Simulation summary

## Ta2ZrCaO8 (C2)
DFT (PBE) results
remark: doubtful: it includes the strain energy of another functional's geometry
formation enthalpy: -3.13 eV atom⁻¹

## Al4Ni4CoMn (P4mm), (001)-plane biaxial strain: +3%
LAK results
density of states N(E) averaged over approximately E_F ± 0.2 eV: 0.390 states/eV per atom
spin polarization near the Fermi level: -11.98 %
largest atomic spin magnetic moment: 3.621 μB

## MoTaS2Se2 (P-6m2), ε_biax = +2.4% in the (0001) plane, all other strains zero
PBE+D3(BJ) results
remark: without LO-TO splitting
top zone-centre optical mode: 383 cm^-1

## full-Heusler AlFe2Nb, (001)-plane biaxial strain: +0.75%
PET-OMat-S (machine-learned potential) results
remark: without LO-TO splitting
top zone-centre optical mode: 333 cm^-1

## L12 AuPd3, (110)-plane biaxial strain: -1%
DFT (PBEsol) results
lowest ω_opt(Γ) (< 0 if imaginary): 124.3 cm^-1

## ordered Sn1.5Si1.5N4 (R3)
HSE06@PBE results
theoretical E_g (direct): 2.840 eV

## ZrNbBa2O6 (P4/mmm)
MACE-MPA-0 (machine-learned potential) results
mean atomic volume: 14.9 Å³/atom

## ordered Hf0.5Zr0.5N (P3m1), at 12 gigapascals
DFT (PBEsol) results
a-axis lattice constant: 3.099 Å
c: 21.38 Å
crystal density: 11.12 g/cm³
avg. NN distance r_NN: 2.227 Å
shortest Hf–X distance (X in the first shell): 2.215 Å
distance from Hf to its farthest first-shell neighbor: 2.230 Å

## V2TiHfO8 (Cmm2), under uniaxial strain of +2.4% in the [100] direction, other dimensions fixed
DFT (PBE) results
avg. NN distance r_NN: 1.908 Å
shortest V–X distance (X in the first shell): 1.805 Å
distance from V to its farthest first-shell neighbor: 2.106 Å

## tin disulfide (SnS2), sheet, biaxial in-plane strain ε = +1%
HSEsol results
E_vac − E_CBM: 5.07 eV

## Al3Cu3Ru2 (P-6m2)
DFT (PBEsol) results
mean atomic volume: 14.2 Å³/atom

## NbTa2P3 (P-62m)
DFT (PBEsol) results
formation enthalpy: -1.04 eV atom⁻¹

## Al4CuAg (P4/mmm)
DFT (PBE) results
remark: without LO-TO splitting
top zone-centre optical mode: 317 cm^-1

## LaGe2TaO8 (I-4m2)
revPBE results
mean atomic volume: 13.3 Å³/atom

## ordered Hf0.5Ti0.5S2 (P-4m2)
mBJ results
theoretical E_g (direct): 0.936 eV

## AlBiO2Te (I4mm)
DFT (PBE) results
mean atomic volume: 19.4 Å³/atom